| formula | space group | case | method | remark | result |
|---|---|---|---|---|---|
| Tl2SbBi | No. 123 | in the In2SbBi lattice | PBE+D3(BJ) | - | incompressibility 50 GPa |
| ordered In1.5Al0.5PN | No. 44 | - | RPBE | doubtful: it includes the strain energy of another functional's geometry | heat of formation 0.0 eV per atom |
| PtPd3SiGe3 | Pm | -2% biaxial strain in the (001) plane | MS2 | - | DOS within ~0.2 eV of E_F 0.272 states/eV per atom |
| β-Ge3N4 | P63/m | +1% biaxial strain in the (0001) plane | GGA-PBEsol | - | lowest optical phonon frequency at Γ (imaginary shown as negative) 105.2 cm⁻¹; ⟨ε_∞⟩ 5.255 |